{"compound": "AlTaO4", "space_group": "P2/c, monoclinic", "method": "DD-RSH-CAM", "theoretical band gap [eV]": 6.55}
{"compound": "CsN3", "space_group": "R-3m, rhombohedral", "method": "GW (G0W0@HSE06)", "theoretical band gap [eV]": 6.67}
{"compound": "NaSbF6", "space_group": "R-3, rhombohedral", "method": "PBE0@PBE", "theoretical band gap [eV]": 8.54}
{"compound": "NiB", "space_group": "Cmcm", "system": "+2.25% shear strain between [100] and [010]", "method": "MVS", "theoretical band gap [eV]": 0.00, "measured": "unstrained NiB (Cmcm): band gap = 0 eV (metallic, no gap)"}
{"compound": "HgSnF6", "space_group": "R-3, rhombohedral", "method": "DD-r²SCANH", "theoretical band gap [eV]": 7.31}
{"compound": "AlB2N3", "space_group": "Cmc21, orthorhombic", "system": "+3% biaxial strain in the (001) plane", "method": "AM05", "theoretical band gap [eV]": 4.04}
{"compound": "ordered Ba3Mo0.5W0.5O6", "space_group": "R-3, rhombohedral", "method": "GW (G0W0@HSE06)", "theoretical band gap [eV]": 4.57}
{"compound": "ordered Cs0.25K0.25Rb0.5BrF", "space_group": "Amm2, orthorhombic", "method": "HSE06 hybrid DFT", "theoretical band gap [eV]": 3.54}